{"compound": "Sc₄MgRh₂Ga", "space_group": "R-3m, No. 166", "method": "r²SCAN", "E_form [eV/atom]": -0.66}
{"compound": "Sr₂NiPd₃Ga₄", "space_group": "P-4m2, No. 115", "method": "r²SCAN", "electron occupation of the 4p subshell per gallium atom": 2.3, "occupied Ga 4p band centre relative to EF [eV]": -2.66}
{"compound": "Cs₃Mo₂O₆F₃", "space_group": "P6₃/mmc, No. 194", "method": "r²SCAN", "effective mass of electrons in the (001) plane [m_0]": 38, "electron m* (∥ c) [m_0]": 18}
{"compound": "SbO(PO₄)", "space_group": "C2/c, No. 15", "method": "r²SCAN", "electron occupation of the 5s subshell per antimony atom": 0.7, "occupied Sb 5s band center relative to the valence band maximum [eV]": -8.99, "electron occupation of the 5p subshell per antimony atom": 1.1, "occupied Sb 5p band center relative to the valence band maximum [eV]": -5.72, "electron occupation of the 3p subshell per phosphorus atom": 1.1, "occupied P 3p band center relative to the valence band maximum [eV]": -5.26}
{"compound": "MoPd12In3", "space_group": "P4/mmm", "method": "r²SCAN", "ħω_p [eV]": 3.24, "rms band velocity at the Fermi level [×10⁵ m/s]": 3.80, "ρ0 × λ [×10⁻¹⁶ Ω m²]": 19.5, "lowest plasma frequency ωp [eV]": 1.83, "largest principal value of ωp [eV]": 3.76, "electrical resistivity times electron mean free path (ρ·λ) for transport along the best axis [×10⁻¹⁶ Ω m²]": 14.8}
{"compound": "ZrMnNi₄", "space_group": "F-43m, No. 216", "method": "r²SCAN", "imaginary dielectric function ε2 (interband only) at 3 eV": 15, "imaginary dielectric function ε2 (interband only) at 5 eV": 9.0}
{"compound": "CaPdIn₄", "space_group": "Pmma, No. 51", "method": "r²SCAN", "R(450 nm) [%]": 72, "R(550 nm) [%]": 70, "R(633 nm) [%]": 72, "R(650 nm) [%]": 72}
{"compound": "ZnAlF₆", "space_group": "R-3, No. 148", "method": "r²SCAN", "electronic density of states at the Fermi level N(EF) [per eV per atom]": 0.96}
{"compound": "YMgAlSe₄", "space_group": "Imma, No. 74", "method": "r²SCAN+rVV10 shifted to the HSE06 gap", "na(589 nm)": 2.69, "nb(589 nm)": 2.61, "c-axis refractive index at 589 nm": 2.62}
{"compound": "olivine iron(III) phosphate", "space_group": "Pnma, No. 62", "method": "HSE", "calculated band gap [eV]": 3.85}
{"compound": "YV₆Ge₆", "space_group": "Immm, No. 71", "method": "r²SCAN", "imaginary dielectric function ε2 (interband only) at 3 eV": 15, "imaginary dielectric function ε2 (interband only) at 5 eV": 16}
{"compound": "ScPd₄CuGa₂", "space_group": "P4/mmm, No. 123", "method": "r²SCAN", "remark": "metallic, and in good metals electrons carry most of the heat", "Pugh's ratio B/G": 4.94, "longitudinal sound velocity [km s⁻¹]": 4.57, "transverse wave speed cT [km s⁻¹]": 1.82, "mean sound speed [km s⁻¹]": 2.06, "ΘD [K]": 250, "κph,min [W/mK]": 0.76}
{"compound": "Tl2Np2ZrSe6", "space_group": "C2/m", "method": "r²SCAN+rVV10", "average Bader charge of Tl [e]": 0.59, "average Bader charge of Np [e]": 1.78, "average Bader charge of Zr [e]": 2.02, "average Bader charge of Se [e]": -1.13}
{"compound": "AgCrOF4", "space_group": "P-1", "method": "HSE", "calculated band gap [eV]": 0.00}
{"compound": "Ca₂GeP₂", "space_group": "P2₁/c, No. 14", "method": "r²SCAN", "minimum germanium–phosphorus bond distance d_min [Å]": 2.28, "minimum calcium–phosphorus bond distance d_min [Å]": 2.85}
{"compound": "Mg₂Ni₅Si₄", "space_group": "Fmmm, No. 69", "method": "r²SCAN", "small-sphere absorption in water over the 400–700 nm range [μm²/μm³]": 18, "small-sphere absorption in water over the 700–1350 nm range [μm²/μm³]": 6.0}
{"compound": "Ca₂Rh₂Bi", "space_group": "C2/c, No. 15", "method": "r²SCAN", "DOS at the Fermi level (SOC included) [per eV per atom]": 0.32}
{"compound": "Fr3Cu2Br7", "space_group": "I4/mmm", "method": "r²SCAN+rVV10", "free-carrier plasma energy without interband screening [eV]": 2.02, "lowest of the three principal unscreened plasma energies [eV]": 0.18, "energy of the lowest-lying plasmon [eV]": 1.34, "width of the transparency window above the plasmon [eV]": 0.00, "solar absorptance αs (opaque) [%]": 76, "luminous transmittance of a 10 nm thick film [%]": 97}
{"compound": "Sc₆SiBi₂", "space_group": "P-62m, No. 189", "method": "r²SCAN", "minimum scandium–silicon bond distance d_min [Å]": 2.74, "minimum scandium–bismuth bond distance d_min [Å]": 2.99}
{"compound": "Cu2NbGe", "space_group": "P4/mmm", "method": "r²SCAN", "imaginary dielectric function ε2 (interband only) at 3 eV": 19, "imaginary dielectric function ε2 (interband only) at 5 eV": 12}
{"compound": "C8H4F4N2O4", "space_group": "C2/c", "method": "r²SCAN+rVV10", "mean C Bader volume [Å^3]": 8.4, "mean H Bader volume [Å^3]": 5.4, "mean O Bader volume [Å^3]": 16.3, "mean N Bader volume [Å^3]": 6.6, "mean F Bader volume [Å^3]": 14.4}
{"compound": "BiPaCl₂F₆", "space_group": "Pmmn, No. 59", "method": "r²SCAN+rVV10", "energy above the convex hull [meV per atom]": 61, "energy of cohesion [eV/atom]": 4.79, "crystallographic density Dx [g/cm^3]": 5.50, "ΔEf with SOC [eV/atom]": -3.019}
{"compound": "GaGeMoO6", "space_group": "P42nm", "method": "r²SCAN+U shifted to the HSE06 gap", "calculated absorption onset relative to the band gap [eV]": 0.74, "threshold energy for direct absorption of 10 per micrometer [eV]": 3.36, "direct optical absorption coefficient α at λ = 589 nm [per μm]": 0.00, "ideal solar cell efficiency for a 0.5 μm thick absorber with direct absorption only [%]": 5.8}
{"compound": "BaPr₂CoS₅", "space_group": "I4/mcm, No. 140", "method": "r²SCAN", "total mag. moment w/o 4f contribution [μB per formula unit]": 0.00}